Tl₂HgSe₂ [#55], (010)-oriented surface, film 5.7 angstroms in thickness by HISS => computed minimum vertical band gap 2.178 eV